Calculated properties

Task: estimate the r2SCAN+U result for distorted trirutile CrTa2O6.
Answer: incompressibility 170 GPa